Simulation summary

| Formula | Symmetry | Functional | Remark | Highest-frequency Γ mode without LO–TO splitting [1/cm] |
|---|---|---|---|---|
| ZrHfEu2P4 | P2/m | MACE-MPA-0 (machine-learned potential) | not the ground state; without LO-TO splitting | 313 |
| BiSrBaSbO6 | R3 | PET-OMat-S (machine-learned potential) | without LO-TO splitting | 639 |